{"compound": "Hf3Y5N8", "space_group": "R-3m", "method": "r2SCAN meta-GGA", "states at Fermi level with spin-orbit coupling [per eV per atom]": 0.20, "cohesive energy with spin-orbit coupling [eV/atom]": 6.77}
{"compound": "WC-type zirconium monotelluride(11-20)", "system": "outermost layer ZrTe, subsurface ZrTe", "method": "r2SCAN meta-GGA", "outer atoms move out from slab middle (Zr) [Å]": -0.56, "outer atoms move out from slab middle (Te) [Å]": 0.35}